Calculated properties

crystal & space group & theory & average volume per atom [Å³ per atom] \\
\hline
FePd3Ag & Cmcm, #63 & MACE-MPA-0 (machine-learned potential) & 15 \\
Ge3SnC4 & Pm, #6 & r²SCAN & 14 \\